Computed values

- Σ9(221)[11̄0] STGB in CsCl-type RuAl with Cu substituted for Ru, 1.25 solute atoms per nm²: r2SCAN meta-GGA (remark: not checked against measurements) segregation energy from the same sort of site in bulk RuAl (negative if bound) (most stable site) -0.18 eV